Calculated properties

Crystal & System & Method & Remark & Result \\
\hline
process e⁻ + SnCl(OH)$_2$ → SnCl(OH) + OH⁻ (dissociative attachment, gas phase) & - & B2GP-PLYP-D3(BJ)//ωB97X-D3(BJ) & not checked against measurements & thermodynamic threshold (T = 0 K) -0.05 eV \\
gaseous Si(vinyl)Cl⁻ & doublet, anion of: chloro(vinyl)silicon & ωB97X-D3(BJ) & - & center-to-ligand Si-C separation 1.862 Å; internuclear separation R(Si–Cl) 2.222 Å; bond angle ∠(C–Si–Cl) 99 deg \\
Mo(110) with 5.4 Cl/nm² on the terrace & etch step *MoCl4 + *Cl → MoCl5(g) (the Mo is an adatom, and takes Cl from the terrace), 1.12 nm² cell & r²SCAN+rVV10 & not checked against measurements & reaction energy excluding product desorption 0.27 eV; energy change to the adsorbed product in its lowest-energy binding mode found -0.16 eV \\
low-density amorphous InGaZnO$_4$ (5.53 g/cm³) & Zn atom (bonded to 4 O; 4.00 Å from the defect) at an O vacancy (charge 0; the missing O was bonded to 1 In, 1 Ga and 1 Zn; nearest metals Zn at 1.4 Å, Ga at 1.7 Å, In at 1.9 Å, Zn at 2.8 Å and Zn at 3.4 Å) & LAK on r²SCAN geometries & such values missed their lab check; a learned potential made the glass & nuclear quadrupole coupling constant C_Q of ⁶⁷Zn 23.9 MHz \\